First-principles data

| Compound | System | Theory | Remark | Result |
|---|---|---|---|---|
| an isolated pair of neutral Rb and Sb atoms | lowest electronic state found, head-on collision, by centre-of-mass energy | scalar-relativistic LDA | not checked against measurements | distance of closest approach r0 at E = 1000 eV 0.690 Å; distance of closest approach r0 at E = 3000 eV 0.4842 Å |
| free-standing (101) slab of tetragonal (P42/nmc) ZrO₂ with 2 cation layers | indexed on a 3.6 × 3.6 × 5.2 Å cell, with 4 × (O replaced by 2 F) on each face per 45 Å² cell | r2SCAN+rVV10 | not checked against measurements; the film left that phase as it relaxed, and what it became depends on the search; the phase may yet survive in DFT | CN_eff (cation layer 1 from the surface, two-face average) 6.3 |
| α-quartz SiO2(0001) with 9.7 geminal silanols per nm² | etch step (*O)SiF3 + HCl(g) + H2O(g) → *OH + H2O(g) + SiClF3(g) (HCl breaking the last Si-O back bond, with H2O as the proton's relay; once the site has reacted with 1 HF), 1.44 nm² cell | r2SCAN+rVV10 | not checked against measurements | relative energy of the separated products (separated reactants = 0) 0.76 eV; E(separated products) − E(separated reactants) at the best site found 0.35 eV; adsorbed product complex energy with respect to the isolated reactants -0.65 eV |
| columnar-ordered Sc-substituted wurtzite AlN (Sc on 50% of cation sites, filled columns parallel to the c axis) | stress-free, Al24Sc24N48 cell, single domain | DFT-LDA | - | stiffness coefficient C11 292 GPa; stiffness coefficient C12 190 GPa; stiffness coefficient C13 144 GPa; stiffness coefficient C33 117 GPa; stiffness coefficient C44 135 GPa |
| aqueous [Hg(C₅H₇O₂)(H₂O)]⁺ ion | linear, singlet, ligand bound by 1 C; ligand, in any protonation state: acetylacetonate | ωB97M-V/SMD//B3LYP-D4 with no outer waters | - | Hg–C(ligand) Wiberg bond index 0.68; Hg–OH2 Wiberg bond index 0.20 |
| Ba-doped SrTiO₃ perovskite (3 Ba replacing Sr per 4 f.u.) | lowest arrangement found, (001) film at +3% biaxial strain, space group Pmm2, pseudocubic axes a ≤ b | r2SCAN+rVV10 | this method missed its lab check; for one orientation of the dopants; the cell is polar, so this may be a frozen ferroelectric's response; r2SCAN+rVV10 missed a lab check of how strain shifts anatase's soft mode; omits the quantum motion that keeps real SrTiO3 non-polar | soft-mode frequency along the a axis 150 cm-1; soft phonon frequency for polarization along b 150 cm-1; soft-mode wavenumber along c 198 cm-1; proportion of the ionic dielectric response along a arising from the soft phonon 0.20; proportion of the ionic dielectric response along b arising from the soft phonon 0.20; fractional soft-mode contribution to ε_ion along c 0.79 |
| the 180° domain wall on (21-30) in wurtzite CdS | an IDB* with a kink every 2½ cells, whose step moves those kinks, at -3% biaxial strain across the polar axis | r2SCAN+rVV10 | this method missed its lab check | expansion normal to the domain wall 14 pm |
| elementary step cyclo-CH(O)CHCHCHCH* → (Cp)* + O* over Mo(111) | - | rev-vdW-DF2 | not checked against measurements | ΔEr (each adsorbed species calculated separately) -1.40 eV |
| non-crystalline InGaZnO₄ | O atom (bonded to 2 In and 1 Ga; 3.01 Å from the defect) at interstitial H (charge -1; as H on metal; nearest metals In at 1.8 Å, Zn at 2.0 Å, Ga at 2.9 Å, Ga at 3.0 Å and Ga at 3.2 Å) | r2SCAN meta-GGA | such values missed their lab check; a learned potential made the glass; usually not the lowest form at this charge; includes a lasting rearrangement of the glass | ¹⁷O quadrupolar coupling constant C_Q 5.57 MHz; EFG asymmetry parameter η 0.45 |
| gas-phase reaction [InH2F]2 → 2 InH2F | - | r2SCAN-D4//PBE0-D3(BJ) | not checked against measurements | 298 K dissociation enthalpy 197.4 kJ/mol |
| aqueous conversion of [Cu(CH5N)(H2O)5]²⁺ (octahedral, doublet, ligand bound by 1 amine N) to [Cu(CH5N)(H2O)4]²⁺ (square pyramidal, doublet, ligand bound by 1 amine N) | balanced by liquid water; ligand, in any protonation state: methylamine | LC-ωPBE-D3(BJ)/SMD//B3LYP-D4 with no outer waters | not checked against measurements | ΔG⦵ at 25 °C -1.5 kJ/mol |
| the reaction CF3C(O)O* → CF3CO* + O* on Rh(211) | - | harmonic transition-state theory on optB88-vdW//rev-vdW-DF2 | the same calculation in rev-vdW-DF2 missed its lab check on barriers | log10 of the forward rate coefficient in s⁻¹ at 200 °C -0.7; log10 of the forward rate coefficient in s⁻¹ at 300 °C 1.6; log10 of the forward rate coefficient in s⁻¹ at 400 °C 3.2; log10(k_rev/s⁻¹) at 300 °C, per site at unit coverages 3.4 |
| non-crystalline In–Ga–Zn oxide with [In]:[Ga]:[Zn] = 3:1:1 | O atom (neighbours Ga at 1.96 Å (which has 3 O), In at 2.15 Å (4 O), In at 2.23 Å (5 O), In at 2.35 Å (6 O); 2.56 Å from the defect) at an O vacancy holding one H (charge 0; as H on metal; the missing O was bonded to 3 In and 1 Ga; nearest metals Ga at 1.6 Å, In at 2.3 Å, In at 2.5 Å, In at 3.6 Å and Ga at 3.8 Å) | LAK on r2SCAN geometries | not checked against measurements; a learned potential made the glass; it may ionize in a larger cell; this form is never the stable one in HSE06 | ¹⁷O a_iso -120 MHz; smallest-magnitude ¹⁷O A-tensor principal component -109 MHz; ¹⁷O hyperfine tensor eigenvalue of second-largest magnitude -109 MHz; ¹⁷O hyperfine tensor eigenvalue of greatest magnitude -143 MHz |
| amorphous In-Ga-Zn oxide (In:Ga:Zn = 2:2:1) | O atom (neighbours Zn at 1.89 Å (which has 4 O), In at 2.05 Å (6 O), In at 2.12 Å (6 O)), defect-free, quenched sample 3, 1 eV broadening, energy scale calibrated to ZnO's measured peak | LAK with a full core hole on r2SCAN geometries | not checked against measurements; a learned potential made the glass | O K-edge absorption cross section at the 1st of 3 peaks 1.10 Mb; O K-edge XAS intensity at the top of peak 2 of 3 (as a cross section) 0.67 Mb; O K-edge absorption cross section at the 3rd of 3 peaks 0.49 Mb |
| anatase TiO₂ | Fe interstitial | DD-RSH-CAM | this charge state isn't settled | nearest-neighbour Fe–O distance, charge state +6 1.80 Å; nearest-neighbour Fe–O distance, charge state +3 1.91 Å; nearest-neighbour Fe–O distance, charge state +2 1.99 Å; nearest-neighbour Fe–O distance, charge state +1 1.96 Å; nearest-neighbour Fe–O distance, charge state 0 1.97 Å |
| N_O defect in amorphous Ga₂O₃ | at an O site originally bonded to Ga at 1.79 Å, Ga at 1.86 Å, Ga at 1.98 Å | HSE06 (relaxed in HSE06) | a learned potential made the glass; not checked against measurements, and a related check on crystals missed; the RPA puts such levels lower in energy; one site in one model | (+1/-1) thermodynamic transition level below the conduction band edge 1.83 eV |
| Si(111) with a monolayer of H (one on each outermost Si atom) | etch step (*Si)GeH2F → *SiF + GeH2(g) (GeH2 leaving), 1.15 nm² cell | r2SCAN+rVV10 | its k-points omit Γ, so the gap may be too wide | slab valence band maximum (VBM) including surface states, relative to vacuum, before reaction -5.24 eV; pre-reaction lowest unoccupied energy level of the slab with respect to vacuum -3.81 eV; highest occupied energy level of the slab relative to vacuum after the reaction step and removal of any gaseous product -5.25 eV; lowest unoccupied orbital energy ε_LUMO of the slab relative to E_vac (post-step, any volatile product removed) -3.83 eV |
| the gas-phase dissociation YMe3 → YMe2 + CH3 | - | CCSD(T)//ωB97X-D3(BJ) | not checked against measurements | bond strength (BDE, 0 K) 2.82 eV |
| gaseous Ga(O2CH) | name: (formato)gallium | ωB97M-V//ωB97X-D3(BJ) | - | Ga 4p contribution to the orbital occupied by the extra electron in the rearranged anion 97 %; square root of the mean-square radius of the rearranged anion's excess-electron orbital 2.5 Å |
| wurtzite-type Zn₀.₆₇Mg₀.₃₃O(0001) capacitor with N-terminated TiN(111) electrodes at zero bias | 8 cation planes thick, ordered alloy with zigzag chains of the rarer cation, rock-salt TiN strained to fit the film, abrupt single-domain model | PBEsol on r2SCAN+rVV10 geometries | the same calculation in r2SCAN+rVV10 missed its lab check; the electrode is strained by up to 6.1%; an electrode reconstructed; a band edge is near the Fermi level in r2SCAN+rVV10, so carriers may spill into the film; includes any change in the interface's bonding | switching-induced shift of the electron injection barrier (P away from minus toward the electrode) -0.69 eV |
| the gas-phase ligand exchange Ni(EtCp)2 + AlH3 → NiH(EtCp) + AlH2(EtCp) | - | PW6B95-D3(BJ)//ωB97X-D3(BJ) | not checked against measurements | H(TS) − H(separated reactants) at 298 K for triplet step 1 of 2 -17.2 kJ/mol |
| Σ3 (111) symmetric tilt grain boundary about the [11̄0] axis in CsCl-type NiAl, with Cu substituting for Ni | 1.76 solute atoms per nm² | RPBE | not checked against measurements | most-stable-site segregation energy, bulk NiAl same-site reference, negative when bound -0.19 eV |
| W at an Ti site in a-Ti₄₇N₃₃O₂₀ | mean over sites | r2SCAN meta-GGA | not checked against measurements; a learned potential made the glass; sites were chosen for an easy hop of the host's atom | impurity–vacancy binding energy with a neighboring V_Ti (positive values mean attraction) 0.07 eV |
| SiGe (F-43m) with P on 0.926% of the Si sites (2.2×10²⁰ cm⁻³) | ordered alloy, periodic array of neutral dopants, at the undoped r2SCAN lattice, no spin-orbit coupling | r2SCAN meta-GGA | not checked against measurements | host-core-aligned shift of the valence band maximum (VBM) with doping -0.016 eV; spectral weight retained by the valence band edge 99 %; VBM weight on P 0.4 %; shift of the conduction band minimum on doping, referenced to the host atomic cores -0.023 eV; spectral weight retained by the conduction band edge 98 %; P share of the CB edge 1.6 % |